Calculated properties

1. (010)-oriented ScInAlN₃ surface [C2/c], 14.0 Å thick layer: PET-OMat-S (machine-learned potential) surface energy σ 1.88 J/m²
2. (100)-oriented HfNiGe surface [Pnma], 6.4 Å thick layer: PET-OMat-S (machine-learned potential) surface energy σ 2.05 J/m²
3. (110)-oriented NbIr₈ surface [I4/mmm], 5.8 Å thick layer: r²SCAN surface energy σ 2.98 J/m²
4. (100)-oriented Ti₂VO₆ surface [Pnnm], 7.0 Å thick layer: CHGNet 0.3.0 (machine-learned potential) surface energy σ 0.54 J/m²
5. (101)-oriented scheelite-type lutetium vanadate surface, 9.0 Å thick layer: GGA-PBEsol surface energy σ 1.02 J/m²
6. (100)-oriented strontium titanium trioxide surface [P2₁/m], 21.5 Å thick layer: GGA-PBEsol surface energy σ 0.91 J/m²
7. (101̄0)-oriented Y₆GaSb₂ surface [P6̄2m], 14.1 Å thick layer: PET-OMat-S (machine-learned potential) surface energy σ 0.78 J/m²
8. ZrTiO4 [P-421m], (100) surface, 7.1 Å film: GGA-PBEsol surface energy σ 1.04 J/m²
9. (100)-oriented In₃Ga₂AsSb₄ surface [Imm2], 4.4 Å thick layer: r²SCAN+D4 surface energy σ 0.50 J/m²
10. MnCoPtGa [F-43m], (110) surface, 6.3 Å film: HSE (remark: doubtful: it includes the strain energy of another functional's geometry) surface energy σ 1.68 J/m²
11. (010)-oriented Al₂AsSb surface [Amm2], 8.1 Å thick layer: HSE (remark: doubtful: it includes the strain energy of another functional's geometry) surface energy σ 0.48 J/m²
12. (101̄0)-oriented Ti₃Ru₂Sn₃ surface [P6̄2m], 6.3 Å thick layer: HSE (remark: doubtful: it includes the strain energy of another functional's geometry) surface energy σ 1.86 J/m²
13. (100)-oriented Fe₂CoPt surface [I4̄m2], 5.4 Å thick layer: r²SCAN surface energy σ 2.32 J/m²
14. (110)-oriented beryllium dihydride surface [I4̄2d], 8.3 Å thick layer: PBEsol+D3 surface energy σ 1.20 J/m²
15. (101̄0)-oriented SrGa₅ surface [P6/mmm], 11.8 Å thick layer: HSE (remark: doubtful: it includes the strain energy of another functional's geometry) surface energy σ 0.78 J/m²
16. (001)-oriented NaCdAs surface [Pnma], 16.0 Å thick layer: r²SCAN surface energy σ 0.52 J/m²
17. (100)-oriented CsTl₂NbTe₄ surface [I4̄2m], 20.5 Å thick layer: r²SCAN surface energy σ 0.16 J/m²
18. (112̄0)-oriented BaRh₂Zn surface [R3̄m], 6.6 Å thick layer: HSEsol (remark: doubtful: it includes the strain energy of another functional's geometry) surface energy σ 1.15 J/m²
19. (112̄0)-oriented Sn₂Si₇C surface [R3m], 3.8 Å thick layer: DFT-LDA surface energy σ 1.14 J/m²
20. (100)-oriented Fe₃PtNi₂ surface [Pmma], 3.6 Å thick layer: GGA-PBEsol surface energy σ 2.60 J/m²
21. (110)-oriented Ni₄ZnAl₃ surface [P4/mmm], 8.1 Å thick layer: HSE (remark: doubtful: it includes the strain energy of another functional's geometry) surface energy σ 1.69 J/m²
22. (110)-oriented Y₂IrNi surface [Fm3̄m], 9.5 Å thick layer: r²SCAN surface energy σ 1.29 J/m²
23. ScTiGe4 [Amm2], (010) surface, 3.7 Å film: MACE-MPA-0 (machine-learned potential) surface energy σ 1.25 J/m²
24. (010)-oriented YHOS surface [P2₁/m], 7.7 Å thick layer: HSE surface energy σ 0.69 J/m²